First-principles data

At the rVV10 level, C₁₈H₁₀Cl₂O₂S₂ (P-1, #2) (remark: doubtful) shows an electron band mass of 5.05 m_e. According to PET-OMAD-S (machine-learned potential), La₅ZnPb₃ (P6₃/mcm, #193) (under biaxial strain of -1.6% in the (0001) plane) has an atomic volume of 30.1 Å³/atom. According to r2SCAN meta-GGA, GeSnSTe (P4/mmm, #123) (under 2 GPa pressure) has an atomic volume of 25.5 Å³/atom. At the DFT (PBEsol) level, Al₆GaP₄As₃ (R3m, #160) shows an electron band mass of 0.33 m_e.